Calculated properties

Calculations on the etch step H(g) → H (on the site's own Si), with the surface's Si-C parted (the first reaction of H• near the Si-O back bond of (*CH2)2(*O)SiF; CH2 in place of two of the site's O neighbours) on single-silanol-terminated (101) surface of α-cristobalite SiO2 with a hydroxyl density of 4.9 nm⁻² (1.63 nm² cell) with HSE06-D3(BJ)//r²SCAN+rVV10 with a ωB97M-V cluster correction (remark: r2SCAN+rVV10 missed its lab check on barriers; another bond may react more easily; semilocal DFT tends to lower or remove radicals' barriers) yield an activation barrier (from the adsorbed state) of 0.91 eV, a transition-state energy (relative to the separated reactants) of 0.88 eV and a reverse barrier of 0.67 eV.